Simulation summary

Compound, Space group, System, Method, Remark, Calculated band gap [eV], measured
tetragonal Pb5Se2Te3 (100) surface, "I4/mmm, no. 139", 8.9 Å thick layer, mBEEF, -, 1.0, -
monoclinic calcium rhodium antimonide (Ca2Rh2Sb), "C2/c, no. 15", "(100) face, 19.2 Å thick layer", hybrid DFT (HSE06), -, 0.0, -
orthorhombic LaTaN2O (010) surface, "Pmc21, no. 26", 11.3 Å thick layer, HISS, -, 2.9, "bulk LaTaN2O (perovskite): optical gap = 2.0 eV (powder, from absorption onset wavelength, diffuse reflectance)"
YScIn2N4, I-4m2, "(100) surface, 9.4 Å film", DFT (r2SCAN), -, 1.3, -
triclinic palladium silver gallium fluoride (PdAg2GaF6), "P-1, no. 2", "(110) face, 9.7 Å thick layer", DFT (r2SCAN), -, 0.0, -
monoclinic intermetallic InCu3Au4Sn4 (100) surface, "C2/m, no. 12", 19.9 Å thick layer, hybrid DFT (HSE06), -, 0.0, -
tetragonal intermetallic Pt2CuGa, "P4/mmm, no. 123", -, WC, -, 0.0, -
Sc3Au2Cu, P4/mmm, "(110) surface, 9.4 Å film", HSE12s, -, 0.0, -
tetragonal intermetallic LaY5Al4 (110) surface, "P4/mmm, no. 123", 5.0 Å thick layer, DFT (PBEsol), -, 0.0, -
triclinic VNICl3, "P-1, no. 2", "free-standing 2D crystal, 1 ML", HSE06+D3, -, 2.5, -
MgSc2Ir, P4/mmm, "(110) surface, 17.6 Å film", hybrid DFT (HSE06), -, 0.0, -
triclinic indium zirconium telluride (In4ZrTe4), "P-1, no. 2", -, SCAN0, -, 1.0, -
L12 PdCu3 (311) surface, "Pm-3m, no. 221", 4.4 Å thick layer, HISS, -, 0.0, "bulk PdCu3 (Fm-3m): band gap = 0 eV (a metal, no gap)"
tetragonal NaLi5Te2F2, "I4/mmm, no. 139", -, DFT (PBEsol), -, 2.7, -
Ti2Ga5, P4/mbm, -, v2-sregTM, -, 0.0, -
orthorhombic thallium copper tin selenide (Tl2Cu2SnSe4), "Fmm2, no. 42", "(110) face, 16.0 Å thick layer", DFT-LDA, "doubtful: the cells may differ in a second way, such as a distortion that only some of them made, so their differences needn't come from the stated change", 0.6, -
rhombohedral cadmium mercury sulfide (CdHgS2), "R-3m, no. 166", "(10-10) face, 4.7 Å thick layer", hybrid DFT (HSE06), -, 0.0, -
orthorhombic intermetallic SrIrIn2 (001) surface, "Cmcm, no. 63", 4.0 Å thick layer, DFT-LDA, -, 0.0, -
intermetallic CoNi2Al2, -, "slab cut parallel to the (10-11) plane, ca. 9 Å thick, in the ordered crystal's own setting", PBEsol+DMFT, -, 0.0, -
Zn3Se2Te, F222, -, hybrid DFT (HSE06), -, 2.1, -
orthorhombic VCrGe2O8, "Imm2, no. 44", -, LAK, -, 0.0, -
tetragonal intermetallic Nb3Ir4Zn (110) surface, "P4/mmm, no. 123", 6.1 Å thick layer, hybrid DFT (HSE06), -, 0.0, -
YI3, R-3, "sheet, 2 layers", r²SCAN+D3(BJ), -, 3.3, -
IrRh2Pt, P4/mmm, "(110) surface, 7.6 Å film", DFT-LDA, -, 0.0, -